Computed values

Compound; Space group; System; Theory; Remark; WF [eV]
Zr-Pt-Zn-Al compound Zr3Pt3ZnAl2; -; film with its surfaces parallel to the (010) planes, ~12 Å slab cut parallel to {10-10} of the hexagonal parent structure, with Pd occupying the outermost Pt sites; SCAN+rVV10; -; 3.95
tetragonal Mg-Pd-Sn compound Mg2PdSn2(001); I41/amd; 14.7 Å thin film; r2SCAN+D3(BJ)-ATM; -; 4.03
V4SbSe8; F-43m; (001) surface, 5.1 Å film; DFT-HSE06; -; 5.42
Nb6Mo5Ge; Immm; (001) surface, 6.8 Å film; DFT-r2SCAN; -; 4.82
tetragonal Mo-Al compound MoAl4(100); I4/m; 6.5 Å thin film; HISS; -; 4.74
tetragonal yttrium zirconium arsenide (Y2ZrAs3); I4/mmm; (001) face, 16.8 Å thin film; DFT-r2SCAN; -; 3.23
tetragonal Nb-Ru-Al compound NbRu2Al(110); P4/mmm; 4.4 Å thin film; DFT (LDA); doubtful; 4.61
tetragonal La-Ir-Pd compound La2IrPd(110); P4/mmm; 10.1 Å thin film; BLYP; -; 1.67
PtAu; Cmmm; (100) surface, 5.6 Å film; EV93; -; 4.43
monoclinic Ir-Cu-Al compound Ir3Cu4Al3(100); P2/m; 16.9 Å thin film; vdW-DF-C09; -; 4.50
monoclinic palladium silver fluoride (PdAg2F5); C2/c; (100) face, 10.0 Å thin film; DFT-HSE06; -; 5.94
TiVCrMn; P4mm; (110) surface, 6.1 Å film; vdW-DF2; doubtful: the cells may be in different spin or electronic states, so their differences needn't come from the stated change; 4.29
tetragonal Au-Ag-Al compound Au2AgAl(110); P4/mmm; 4.4 Å thin film; HISS; -; 4.46
Zr3RuZn2; P-3m1; (10-10) surface, 12.0 Å film; r2SCAN+SOC; -; 3.80
oP10-chromium tetraboride(001); -; 7.1 Å thin film; BEEF-vdW; -; 4.96
Sc6Sn2N; Fm-3m; (111) surface, 10.3 Å film; DFT-HSE06; -; 3.82